First-principles data

Q: What does DFT-PBEsol give for Zr3N in R-3c, No. 167?
A: The elastic stiffness coefficient c33 is 234.8 GPa, the elastic stiffness coefficient c44 is 74.99 GPa, the polycrystalline Poisson's ratio ν (Hill average) is 0.290, the aggregate compressional wave velocity VP is 5.886 km/s, the aggregate shear-wave velocity VS is 3.200 km/s and the elastic Debye temperature θD is 408.1 K.

Q: What does r2SCAN+SOC give for Sn2ZnN in P6_3/mmc, No. 194 (fixed Ti2ZnN cell)?
A: The mean density of states in a window of roughly ±0.2 eV centred on EF is 0.298 states/eV per atom.

Q: What does DFT (r2SCAN) give for Zr3Si3N8 in R-3m?
A: The electron effective mass is 0.52 m_0.

Q: What does hybrid DFT (HSE06) give for FrLuTe2 in P6_3/mmc, No. 194?
A: The computed Eg is 2.05 eV.